Calculations on VTiC in R3m (on the lattice of ZrTiC) with r2SCAN yield an average DOS within approximately ±0.2 eV of the Fermi level of 1.076 states/eV per atom, a Fermi velocity averaged over the Fermi surface of 2.337 10⁵ m/s, a Drude ħω_p (rms average over x, y and z) of 3.748 eV, an unscreened plasma energy in the basal plane of 3.769 eV, an intraband plasma energy for polarisation parallel to the c axis of 3.703 eV and a ρ0λ averaged over transport directions of 9.594 10⁻¹⁶ Ω m².